GeSiSe$_4$ (I-4) | r2SCAN+rVV10 | net magnetization: 0.00 μB per atom
ZnSrNa$_2$Sb$_2$ (Pmn2$_1$) | DFT-r2SCAN | enthalpy of formation: -0.71 eV per atom